DFT (r2SCAN) run on CoPtCu10 [C2/m] finished: formation energy per atom = 0.0 eV atom⁻¹
DFT (PBEsol) run on Y2InP [R-3m] finished: formation energy per atom = -1.1 eV atom⁻¹
DFT (r2SCAN) run on YNi₄Ge [Cmmm] finished: formation energy per atom = -0.5 eV atom⁻¹
DFT (r2SCAN) run on InAl₅As₄Bi₂ [P3m1] finished: formation energy per atom = -0.3 eV atom⁻¹
SCAN+rVV10 run on Li₂BaSrSb₂ [P-4m2] finished: formation energy per atom = -0.9 eV atom⁻¹
SevenNet-l3i5 (machine-learned potential) run on La₄C₃ [I-43d] finished: formation energy per atom = 0.0 eV atom⁻¹
rVV10 run on HfZrTi₂S₈ [P3m1] finished: formation energy per atom = -1.5 eV atom⁻¹
TM run on ordered Mg₀.₅Zn₀.₅Au [P4/mmm] finished: formation energy per atom = -0.3 eV atom⁻¹
DFT (r2SCAN) run on Hf₃TaCN₃ [Pm-3m] finished: formation energy per atom = -1.5 eV atom⁻¹
DFT (r2SCAN) run on CaLa₂TiO₆ [C2/m] finished: formation energy per atom = -3.6 eV atom⁻¹
WC run on Ta₂TiN₃ [P-62c] (remark: doubtful: it includes the strain energy of another functional's geometry) finished: formation energy per atom = -1.7 eV atom⁻¹
vdW-DF-cx run on YAgS₂ [C2] finished: formation energy per atom = -1.6 eV atom⁻¹
DFT-LDA run on K₃RbAu₂P₂ [Pm] finished: formation energy per atom = -0.5 eV atom⁻¹
hybrid DFT (HSE06) run on YZnGa3 [I4mm] finished: formation energy per atom = -0.4 eV atom⁻¹
DFT (PBEsol) run on Mg₂Cd₅S₇ [R3m] finished: formation energy per atom = -0.9 eV atom⁻¹
DFT (PBEsol) run on Tl₂MoO₂S₂ [C2/c] finished: formation energy per atom = -1.0 eV atom⁻¹
r2SCAN+rVV10 run on AgYAl4 [Immm] (remark: doubtful: it includes the strain energy of another functional's geometry) finished: formation energy per atom = -0.2 eV atom⁻¹
DFT (PBEsol) run on A15 Nb₃Ir finished: formation energy per atom = -0.4 eV atom⁻¹
optB88-vdW run on ordered GeI₀.₇₅Br₁.₂₅ [Cm] (remark: doubtful: it includes the strain energy of another functional's geometry) finished: formation energy per atom = -0.8 eV atom⁻¹
rVV10 run on Pb₂TeSe₄S₂ [C2] finished: formation energy per atom = -0.1 eV atom⁻¹
BEEF-vdW run on InGaTeS2 [Cmc21] finished: formation energy per atom = -0.5 eV atom⁻¹
hybrid DFT (HSE06) run on MgGeP2 [I-42d] (remark: doubtful: it includes the strain energy of another functional's geometry) finished: formation energy per atom = -0.4 eV atom⁻¹
DFT (r2SCAN) run on Ca₂Ag₈ZnHg [P-6m2] finished: formation energy per atom = -0.2 eV atom⁻¹
RPA@r2SCAN run on TiCoPtAl [I-4m2] finished: formation energy per atom = -0.8 eV atom⁻¹
rVV10 run on HfZrTiTeS₅ [P1] finished: formation energy per atom = -1.4 eV atom⁻¹
DFT (r2SCAN) run on ordered GeS₀.₂₅Te₀.₇₅ [C2/m] finished: formation energy per atom = 0.0 eV atom⁻¹
DFT (PBEsol) run on Ta₂Co₃Ru₃ [Fmmm] finished: formation energy per atom = -0.2 eV atom⁻¹
hybrid DFT (HSE06) run on La2AgIn3 [P3m1] finished: formation energy per atom = -0.6 eV atom⁻¹
MACE-MPA-0 (machine-learned potential) run on W6AlGe [Pm-3] finished: formation energy per atom = 0.0 eV atom⁻¹
DFT (r2SCAN) run on Pb2HgSTe2 [P-3m1] finished: formation energy per atom = -0.4 eV atom⁻¹
hybrid DFT (HSE06) run on WMo3Se4Te4 [P3m1] (remark: doubtful: it includes the strain energy of another functional's geometry) finished: formation energy per atom = -0.5 eV atom⁻¹
MS2 run on HfTaSi [P4/nmm] finished: formation energy per atom = -0.6 eV atom⁻¹